Simulation summary

In₂SeS₅ (P1) was studied in optB86b-vdW (remark: doubtful: it includes the strain energy of another functional's geometry), where its energy of mixing from InSe3 and InS3 in the P1 structure equals -2.595 meV/atom.